DFT results

DFT-r2SCAN gives cubic AgAl4InSe8 (F-43m) a mass per unit volume of 5.02 g/cm^3, an energy relative to competing phases of 39 meV/atom and a cohesive energy per atom of 3.69 eV/atom.
DFT-r2SCAN gives NaSCN (Pnma) a mass per unit volume of 1.80 g/cm^3, an energy relative to competing phases of 59 meV/atom and a cohesive energy per atom of 4.55 eV/atom. In experiments on NaSCN (Pnma), the density is 1.73 g/cm³.
DFT-r2SCAN predicts that orthorhombic GeLi2O3 (Cmc21) has a mass per unit volume of 3.53 g/cm^3, an energy relative to competing phases of 5 meV/atom and a cohesive energy per atom of 4.72 eV/atom. When GeLi2O3 (Cmc21) is measured, the density is 3.53 g/cm³ (294 K).
DFT-r2SCAN gives cubic Fe5Ti (F-43m) a mass per unit volume of 7.10 g/cm^3, an energy relative to competing phases of 5 meV/atom, a cohesive energy per atom of 4.77 eV/atom and a density of states at the Fermi level of 0.41 per eV per atom.
DFT-r2SCAN predicts that orthorhombic B3CuIr4 (Pmmm) has a mass per unit volume of 15.92 g/cm^3, an energy relative to competing phases of 8 meV/atom, a cohesive energy per atom of 6.59 eV/atom and a density of states at the Fermi level of 0.31 per eV per atom.
r2SCAN+D4 gives cubic HfOS (P213) a mass per unit volume of 8.26 g/cm^3 and an energy relative to competing phases of -14 meV/atom.
DFT-r2SCAN gives rhombohedral Nb6Zn7 (R-3m) a mass per unit volume of 8.40 g/cm^3, an energy relative to competing phases of -17 meV/atom, a cohesive energy per atom of 3.97 eV/atom and a density of states at the Fermi level of 0.35 per eV per atom.
DFT-r2SCAN gives rhombohedral Ba24Bi15O64P (R3m) a mass per unit volume of 6.53 g/cm^3, an energy relative to competing phases of 98 meV/atom and a cohesive energy per atom of 4.57 eV/atom.
DFT-r2SCAN predicts that keutschite (AgAsCu2S4) has a mass per unit volume of 4.68 g/cm^3, an energy relative to competing phases of 21 meV/atom and a cohesive energy per atom of 3.41 eV/atom.
r2SCANh gives NTi a mass per unit volume of 5.47 g/cm^3 and an energy relative to competing phases of -58 meV/atom. Experiment gives it a density of 5.43 g/cm³ (theoretical (fully dense) value).
DFT-r2SCAN gives orthorhombic AlBaPt2 (Pnma) a mass per unit volume of 10.55 g/cm^3, a cohesive energy per atom of 5.10 eV/atom and a density of states at the Fermi level of 0.348 per eV per atom.
DFT-r2SCAN gives orthorhombic Ni2PbZr2 (Cmmm) a mass per unit volume of 9.29 g/cm^3, an energy relative to competing phases of 32 meV/atom, a cohesive energy per atom of 5.13 eV/atom and a density of states at the Fermi level of 0.57 per eV per atom.
r2SCAN+rVV10 gives Ti5Sn2C3 (R-3m) a mass per unit volume of 6.17 g/cm^3, an energy relative to competing phases of -1 meV/atom, a cohesive energy per atom of 6.36 eV/atom and a density of states at the Fermi level of 0.33 per eV per atom.
r2SCAN+rVV10 predicts that orthorhombic CdHg2S2Se (Cmc21) has a mass per unit volume of 6.86 g/cm^3, an energy relative to competing phases of 44 meV/atom and a cohesive energy per atom of 2.31 eV/atom.
r2SCAN+U gives BaNi2(AsO4)2 (R-3) a mass per unit volume of 5.26 g/cm^3 and an energy relative to competing phases of -30 meV/atom.
DFT-r2SCAN predicts that BaCaAg (P21/c) has a mass per unit volume of 4.14 g/cm^3, an energy relative to competing phases of 32 meV/atom, a cohesive energy per atom of 2.51 eV/atom and a density of states at the Fermi level of 0.95 per eV per atom.